Calculated properties

Compound & Case & Functional & Remark & ¹⁷O quadrupole coupling C_Q (eQV_zz/h) [MHz] & Asymmetry η$_{Q}$ of the quadrupole coupling tensor \\
\hline
amorphous phase of InGaZnO$_{4}$ (3 K/ps quench) & O atom (bonded to 3 In and 1 Zn; 2.98 Å from the defect) at an O vacancy holding one H (charge -1; as H on metal; the missing O was bonded to 3 In; nearest metals In at 1.9 Å, In at 1.9 Å, In at 2.0 Å, Zn at 2.9 Å and Ga at 3.5 Å) & r2SCAN & such values missed their lab check; a learned potential made the glass; metals trap two of the electrons, and in HSE06 such forms are almost never as stable as charge +1; includes a lasting rearrangement of the glass & -3.43 & 0.52 \\